First-principles data

Compound	Space group	System	Method	Remark	Result
monoclinic gallium oxide	-	Fe_{Ga}–C_{O} center, charge +1, spin 2, on the Ga site with 6 O at a mean 2.00 Å and the O site with 3 Ga at a mean 1.87 Å, about Cs symmetry, nucleus: Ga with 4 O at 1.83 to 1.86 Å, 3.35 Å from the atom with the most spin, mean of 2 alike	r2SCAN on HSE06 geometries	may be spin-contaminated	⁶⁹Ga quadrupole coupling constant 16.6 MHz; ∫(ρ↑ − ρ↓) dV over the atom's Voronoi cell 0.007 electrons
gallium nitride	-	V_{N}–Mn_{Ga} center, charge +2, spin 3/2, about Cs symmetry, nucleus: Ga with 4 N at 1.93 to 1.99 Å, 3.17 Å from the atom with the most spin, mean of 2 alike	r2SCAN on HSE06 geometries	may be spin-contaminated; the isotropic part lacks core polarization; in a test radical the isotropic part was over 25% off the all-electron value	gallium-69 contact hyperfine constant 25.3 MHz; dipolar hyperfine coupling T(⁶⁹Ga) (A∥ = A_iso + 2T) 1.64 MHz
the reaction AlCl* + H* → Al* + HCl* on Al-terminated Ni2Al3(10-11)	-	-	r2SCAN+rVV10//rev-vdW-DF2	the same calculation in rev-vdW-DF2 missed its lab check; probably too high; only an estimate, as no saddle converged	activation energy relative to the separately adsorbed reactants 2.46 eV
Ga7AlAs8	F-43m	point defect Sb_{As}, ordered-alloy host, Wyckoff position 16e, coordinated by 4 Ga atoms (mean bond length 2.46 Å), elemental reservoirs	rev-vdW-DF2 with HSE06 band edges	not checked against measurements	formation energy (EF = Eg/2) 0.75 eV; preferred defect charge q with the electron chemical potential at mid-gap 0.00 e
zinc oxide	-	point defect Ta_{Zn}, lowest formation energy configuration for each q	HSE06	not checked against measurements	defect relaxation volume in charge state +3 at EF = E_VBM 19.3 Å³; relaxation volume (charge state +3, electron reservoir at the CBM) 27.0 Å³; dE_f/dε_∥ ((001) biaxial strain, tension positive, charge state +3, EF = E_VBM) -277 meV/%; linear coefficient of E_f(ε) for uniaxial stress in the [100] direction, ε > 0 in tension, charge state +3, εF at the VBM -78 meV/%
hydroxylated rutile SnO2(110) with 4.7 terminal and 4.7 bridging OH groups per nm²	-	reaction O-Ga(NMe2)2* + H2O → O-Ga(NMe2)(OH)* + HNMe2 (co-reactant's ligand exchange; following O-H* + Ga(NMe2)3 → O-Ga(NMe2)2* + HNMe2; the grafted Ga is bonded to one O and one OH of the surface), 1.29 nm² surface cell	RPBE//r2SCAN+rVV10	r2SCAN+rVV10 missed its lab check on barriers; a barrierless path may exist; sensitive to the slab's thickness; the path ends above the lowest product, and the step's own rise may be far lower; the reference surface relaxed to a lower form; the starting surface has a lower form; the surface rearranged as it relaxed	overall activation energy, largest rise from any state to a later one, with desorption included 0.90 eV
the reaction SiICH2CHCH2* → SiCH2CHCH2* + I* on Co/Si-terminated CoSi2(110)	-	-	r2SCAN+rVV10//rev-vdW-DF2	not checked against measurements; the surface itself rearranges	ΔE_rxn (species adsorbed separately) -0.33 eV
single Au adatom on Pt(111) with both in-plane lattice constants reduced by 1.5%	-	-	PBEsol	the same calculation in r2SCAN+rVV10 missed its lab check on metal adatoms	atomic adsorption energy with respect to the isolated atom (negative means binding) -3.117 eV
vacancy-compensated Er-doped Pca2₁ Hf0.5Zr0.5O2, Er on 6.25% of cation sites and vacancies on 1.56% of O sites	-	epitaxially strained to the (001) plane of the polar phase at +2% biaxial strain, in its own lowest-energy orientation, single Hf15Zr15Er2O63 SQS	HSE06 on r2SCAN+rVV10 geometries	not checked against measurements; 4f levels left out	E_HOMO − E_HOMO(polar Pca2_1 film), anion-aligned -0.02 eV; conduction band edge relative to that of the polar Pca21 film, with levels aligned at the anions 0.05 eV
clean Ru(0001)	-	one impact of a neutral 50 eV Ar atom, incidence: normal, impact parameters: 1.49 Å and 1.54 Å (two first-layer Ru atoms), slab temperature: 0 K, depth origin: topmost host atom, positive downward	r2SCAN molecular dynamics	one trajectory, not a mean	potential energy change ΔV at 0.8 fs along the trajectory -0.03 eV; potential energy change ΔV at 5 fs along the trajectory 0.01 eV; potential energy change ΔV at 9.2 fs along the trajectory 0.37 eV; potential energy change ΔV at 13.4 fs along the trajectory 1.82 eV; potential energy change ΔV at 17.8 fs along the trajectory 7.45 eV; potential energy change ΔV at 22.7 fs along the trajectory 21.23 eV
nickel monosilicide	Pnma	antimony atoms randomly occupying silicon lattice sites, 24% of Si sites, equivalent to 12.0 per 100 total lattice sites	PBEsol	a cell changed shape, which a film might not allow	smallest nearest-neighbour separation between antimony atoms 3.00 Å; minimum Sb–Si nearest-neighbor distance 2.82 Å; minimum Sb–Ni nearest-neighbor distance 2.39 Å; smallest nearest-neighbour separation between silicon atoms 2.54 Å; minimum Si–Ni nearest-neighbor distance 2.19 Å; smallest nearest-neighbour separation between nickel atoms 2.37 Å
h-boron nitride	-	O_{N}–O_{N} center, at the measured lattice, charge +1, spin 1/2, about Cs symmetry, nucleus: N with 3 B at 1.43 to 1.48 Å, 2.9 Å from the atom with the most spin	r2SCAN on HSE06 geometries	-	¹⁴N nuclear quadrupole coupling constant -0.41 MHz; ∫(ρ↑ − ρ↓) dV over the atom's Voronoi cell 0.003 electrons
aqueous Si-H bond oxidation of an edge SiH-H on a Si₁₀ cluster model of H-terminated Si(100), by H2O2 (with HCl)	-	3 more explicit waters, c(etchant) = 1 mol/L, etchant preassembled, oxidation in one step	ωB97M-V/SMD//B3LYP-D4	this method missed its lab check; probably too high, as this functional overestimates saddles with a long O-O bond	gas-phase electronic contribution to ΔG‡ at 25 °C 81.8 kJ/mol; contribution of implicit solvation to the free energy of activation at 25 °C 13.8 kJ/mol; ΔZPE term of the free-energy barrier ΔG‡ at 25 °C -7.2 kJ/mol; thermal enthalpy part of the Gibbs energy barrier at 25 °C 3.6 kJ/mol; activation entropy term −TΔS‡ at 25 °C 48.4 kJ/mol
C in an interstitial site at the N-terminated wurtzite-AlN(000-1)/Al3Sc(111) coincidence interface	-	1 solute per 1.16 nm², 4:13 surface unit cell match, twist angle 13.9°, AlN strain 3.2% and 3.2%	RPBE	not checked against measurements; an idealized interface, with no sites tried inside the AlN	segregation energy at the most stable site, relative to an interstitial site in bulk Al3Sc (negative = favourable) -1.08 eV
clean Co(0001)	-	C atom (in CH3; bonded to 3 H, and to 3 Co of the surface) of the adsorbed product of the step AlMe3 → AlMe2* + Me*, surface concentration Γ = 1.19 nm⁻²	r2SCAN ΔSCF on r2SCAN+rVV10 geometries	its lab check passed, but had no case like this; the product may have lower forms	C 1s binding energy (referenced to the Fermi level, calibrated to one measured line) 283.72 eV
an O vacancy with added 2 H near the interface of amorphous SiO2 on β-Ga2O3(-201)	-	1.0 Å into the β-Ga2O3 from interface 1	HSE06	one site in one model; the passivant doesn't stay bonded at the defect; includes a wider rearrangement of the stack; not checked against measurements	passivation reaction energy (negative if exothermic) exchanging atoms with H2 molecules (Fermi level at mid-gap of β-Ga2O3) -1.06 eV
freestanding (10-10)-oriented film of wurtzite AlN (P63mc, 6 cation layers thick)	-	unpassivated slab, 3×2 in-plane supercell, 1 La in place of Al per 92 Å², dopants in the second cation plane	r2SCAN+rVV10	not checked against measurements; the k-mesh can miss a band edge	ionization energy of the surface near the dopants 5.17 eV; IE (face away from the dopants) 5.85 eV; electron affinity χ on the dopant side 2.58 eV; electron affinity χ on the far side of the film 3.26 eV; theoretical band gap (counting any surface states) 2.59 eV
aqueous equilibrium [Sr(C2H5O7P2)(H2O)7]⁻ ⇌ [Sr(C2H4O7P2)(H2O)5]²⁻ + 2 H2O + H⁺	-	ligand, in any protonation state: 1-hydroxyethane-1,1-diphosphonate	r2SCAN-D4/SMD//B3LYP-D4 with no outer waters and a literature proton hydration energy	the same calculation in ωB97M-V/SMD missed its lab check; the method's mean absolute error on like measurements is 4.0 log units	pKa value at 25 °C 13.1
one O2 molecule on suspended graphene containing a double vacancy whose 4 edge atoms are replaced by N	-	permeation TS	RPBE-D3(0) on r2SCAN+rVV10 geometries	the gas bonds to the opening on its way, and may stay there; the molecule splits and forms again on the way; the molecule can also react with the sheet	net spin moment 2 μ_B
amorphous multicomponent oxide with In, Ga and Zn cations in a mole ratio of 5:1:6	-	Zn atom (bonded to 4 O; 3.70 Å from the defect) at interstitial H (charge -1; as a hydroxyl; nearest metals Zn at 2.4 Å, Zn at 2.4 Å, In at 2.6 Å, In at 2.7 Å and Ga at 3.1 Å)	LAK on r2SCAN geometries	such values missed their lab check; a learned potential made the glass; it may ionize in a larger cell; metals trap two of the electrons, and in HSE06 such forms are almost never as stable as charge +1	⁶⁷Zn NMR quadrupolar coupling parameter C_Q 18.5 MHz
amorphous multicomponent oxide with In, Ga and Zn cations in a mole ratio of 3:2:1	-	O atom (bonded to 1 In and 2 Ga; 3.59 Å from the defect) at interstitial H (charge -1; as a hydroxyl; nearest metals Zn at 2.4 Å, Ga at 2.4 Å, Ga at 2.5 Å, Ga at 2.7 Å and In at 2.9 Å)	r2SCAN	such values missed their lab check; a learned potential made the glass; metals trap two of the electrons, and in HSE06 such forms are almost never as stable as charge +1; includes a lasting rearrangement of the glass	electric quadrupole coupling constant C_Q of the O-17 nucleus 5.59 MHz; EFG asymmetry parameter η 0.19
a-LaAlO3	-	reaction Al-O + H2O → Al-OH + H-O of one molecule with one Al-O bond, at one 1.71 Å bond picked for a low transition state, with the attacked Al bonded to 4 O, and the leaving O to 1 Al and 2 La at angles of 128° and 130° to the bond, before the molecule comes	r2SCAN+rVV10	a learned potential made the glass	q_Bader(attacked Al) 2.46 e; net atomic charge of the leaving O from Bader analysis -1.54 e
rutile (titanium dioxide)	-	Mg_{Ti}–Mg_{Ti} center, charge -1, spin 1/2, about C1 symmetry, nucleus: O with 1 O at 1.32 Å, 2 Mg at 2.03 to 2.25 Å and 1 Ti at 2.56 Å, 1.32 Å from the atom with the most spin	r2SCAN on HSE06 geometries	this charge is never the stable one; the sign means little, as η is near 1	¹⁷O quadrupole coupling constant 15.5 MHz
Zn-Hf co-doped h-BN-like AlN (8.33% Zn, 8.33% Hf of cation sites), constrained to be planar	-	εxx = εyy = -2% referred to the wurtzite phase's (0001) plane, one SQS realization, Al40Zn4Hf4N48	LDA	not checked against measurements	relative energy (wurtzite film = 0) 485.0 meV per formula unit
Si40C44H60 model of a-SiC:H at 42 at% H	-	reaction Si-CH3 + HBr → Si-Br + CH4 of one molecule with one Si-CH3 bond, at a representative 1.86 Å Si–C bond, with the attacked Si coordinated by 4 C, and the leaving C by 3 H and 1 Si at 107°, 113° and 114° to that bond	transition-state theory on r2SCAN+rVV10	not checked against measurements; the glass is a bond-switching model; may be several orders of magnitude too high; the highest of 2 saddles; no tunnelling or back reaction	decadic logarithm of the rate coefficient in s⁻¹ for a molecule in the site neighbouring the bond at 25 °C -15.5; log10 of the reaction rate per bond in s⁻¹ at 25 °C, in equilibrium with the gas at 1 bar -25.3
Nb5 cluster adsorbed on monolayer WS2	-	lowest-energy flat-lying configuration	r2SCAN+rVV10	the flat form isn't level	shortest Nb-Nb internuclear distance in the cluster 2.36 Å; d_min to surface S 2.38 Å; qB(cluster) 2.33 e; net spin magnetisation of the cluster by Hirshfeld partitioning 0.8 μ_B; E_adh, frozen free-cluster reference (positive = bound) 5.42 eV
unmodified NiAl (110) surface	-	ordered monolayer of the phosphonic acid C12H24F3O3P (R-PO(OH)2 → RPO3H* + ½ H2, R = 12,12,12-trifluorododecyl), coverage 2.89 molecules nm⁻², 1 per surface cell	optB88-vdW on rev-vdW-DF2 geometries	not checked against measurements	grafting energy per molecule from the vapour onto the ungrafted surface (favourable when negative) -3.86 eV
indium gallium oxide (amorphous, 2 In per 1 Ga)	-	O atom (neighbours In at 2.14 Å (which has 6 O), In at 2.16 Å (5 O), In at 2.17 Å (6 O), In at 2.27 Å (5 O); 2.53 Å from the defect) at an O vacancy holding two H (charge 0; as two H on metals; the missing O was bonded to 1 In and 2 Ga; nearest metals Ga at 2.0 Å, Ga at 2.1 Å, In at 2.4 Å, In at 2.9 Å and Ga at 3.6 Å)	r2SCAN	such values missed their lab check; a learned potential made the glass	electric quadrupole coupling constant C_Q of the O-17 nucleus 2.51 MHz; EFG asymmetry parameter η 0.46
anatase TiO2 with 1 Y for Ti and 1 P for Ti in 16 formula units	-	lowest arrangement found, stress-free	LDA	the same calculation in r2SCAN+rVV10 missed its lab check; the rutile cell can't hold a distortion that may lower it; these methods wrongly put other TiO2 phases below rutile	relative phase energy E − E(rutile) -36.2 meV per formula unit
iron	Im-3m	under (123)[-1-11] shear, all other stress components relaxed	PBEsol	-	min. phonon freq. (17.5% shear strain, small-supercell q-points, excl. Γ acoustic modes, imaginary if < 0) 4.04 THz
perovskite SrZrO3 with 2 Y for Zr and 1 O vacancy in 8 formula units	-	lowest arrangement found, stress-free, space group Pm, pseudocubic axes a ≤ b ≤ c	r2SCAN+rVV10	not checked against measurements	unit-cell dimension a 4.111 Å; unit cell parameter b 4.140 Å; c 4.150 Å; V_cell/Z 70.61 Å³; mean bridging-anion bond angle between neighbouring octahedra 153.8 degrees; maximum deviation of the cell angles from 90° 0.6 degrees
chlorinated α-Al2O3(0001), with 5.1 terminal Cl and 5.1 bridging OH per nm²	-	reaction O-H* + AlMe2(OiPr) → O-AlMe(OiPr)* + CH4 (first ligand exchange), 1.37 nm² cell	r2SCAN+rVV10	not checked against measurements	ΔE_ads before reaction (negative if bound) -1.40 eV; energy of the separated products relative to the separated reactants -2.35 eV; E_rxn at the most stable site found (separated products vs. separated reactants) -2.80 eV; reaction energy ΔE, separated reactants → adsorbed products (before desorption) -2.45 eV; E_des of the gaseous product 0.10 eV